Simulation summary

We ran HSE06 + SOC on valence-band holes in Bi2OSSr5 in P4/mmm and found that its thermopower S with 1e+18 carriers/cm³ at 900 K is 459 μV K⁻¹, its thermopower S with 1e+19 carriers/cm³ at 900 K is 274 μV K⁻¹ and its thermopower S with 1e+20 carriers/cm³ at 900 K is 103 μV K⁻¹.